First-principles data

DFT-PBE predicts that O incorporated on the N sublattice (next to 3 Al and 3 Sc) in Sc3Al2N5 (space group R-3m, No. 166) (x_O = 20%) has an a-axis lattice constant of 3.071 Å, a lattice constant c of 38.09 Å, an average nearest-neighbor distance at the 6-coordinate dopant site of 2.251 Å and an atomic volume change ΔΩ/Ω0 of 0.574 %.